{"compound": "GaIn₇P₅As₃", "space_group": "P3m1, no. 156", "method": "r2SCAN", "formation energy from the elements [eV atom⁻¹]": -0.37}
{"compound": "CaB2S4", "space_group": "Cccm", "method": "MS-PBEl", "formation energy from the elements [eV atom⁻¹]": -0.96}
{"compound": "FeGaSn", "space_group": "Pmmm", "method": "RPA@r²SCAN", "remark": "not the ground state; doubtful: it includes the strain energy of another functional's geometry", "formation energy from the elements [eV atom⁻¹]": 0.05}
{"compound": "In2AlPSb2", "space_group": "F222", "method": "r2SCAN", "remark": "doubtful: it includes the strain energy of another functional's geometry", "formation energy from the elements [eV atom⁻¹]": 0.07}
{"compound": "HgHf₂C", "space_group": "Cmcm, no. 63", "method": "PET-OMAD-S (machine-learned potential)", "formation energy from the elements [eV atom⁻¹]": -0.70}
{"compound": "HfLaPO₆", "space_group": "P312, no. 149", "method": "PBEsol", "formation energy from the elements [eV atom⁻¹]": -3.02}
{"compound": "Bi₄In₂CuAu", "space_group": "P3m1, no. 156", "method": "PET-OMat-S (machine-learned potential)", "formation energy from the elements [eV atom⁻¹]": 0.06}
{"compound": "GaCd₂LiS₄", "space_group": "I-4, no. 82", "method": "MACE-MPA-0 (machine-learned potential)", "formation energy from the elements [eV atom⁻¹]": -0.84}
{"compound": "Ga₄Zr₃", "space_group": "Immm, no. 71", "method": "PBEsol", "formation energy from the elements [eV atom⁻¹]": -0.64}
{"compound": "CoPdRhZr", "space_group": "Pmmm, no. 47", "method": "PET-OMat-S (machine-learned potential)", "formation energy from the elements [eV atom⁻¹]": -0.53}
{"compound": "PdNiFe₂", "space_group": "P4/mmm, no. 123", "method": "SevenNet-0 (machine-learned potential)", "formation energy from the elements [eV atom⁻¹]": -0.02}
{"compound": "Cu₄Zr₄Si₃Ge", "space_group": "Pm, no. 6", "method": "PBEsol", "formation energy from the elements [eV atom⁻¹]": -0.72}
{"compound": "Rh₄La₂Si₄ON", "space_group": "P4/mmm, no. 123", "method": "vdW-DF-cx", "remark": "doubtful: it includes the strain energy of another functional's geometry", "formation energy from the elements [eV atom⁻¹]": -1.33}
{"compound": "AuSnBi", "space_group": "I4mm", "method": "rVV10", "formation energy from the elements [eV atom⁻¹]": -0.01}
{"compound": "ScAgNiGa", "space_group": "P-3m1", "method": "TM", "remark": "doubtful: it includes the strain energy of another functional's geometry", "formation energy from the elements [eV atom⁻¹]": -0.38}
{"compound": "AlIn₂N₂Sb", "space_group": "P3m1, no. 156", "method": "PBEsol", "formation energy from the elements [eV atom⁻¹]": -0.13}